Computed values

formula	system	method	remark	Ru 3d5/2 core-level binding energy (CLBE, Fermi-level reference, aligned to one measured peak) [eV]	Ru 3d5/2 CLS relative to the substrate component [eV]	initial-state term of ΔEB(Ru 3d5/2) relative to the substrate line [eV]	ΔBE_final(Ru 3d5/2) vs. substrate peak [eV]
Ru(0001)-p(2×2)-O (θ = 1/4, hcp sites)	surface Ru atom (bonded to 9 Ru, and to Cl of the adsorbate; 1.2 Å below the adsorbate-free surface's top heavy atom; one of 2 alike) beside intact adsorbed HfCp2Cl2, at a coverage of 0.99/nm²	r2SCAN ΔSCF on r2SCAN+rVV10 geometries	its lab check passed, but had no case like this	279.66	-0.33	-0.30	-0.03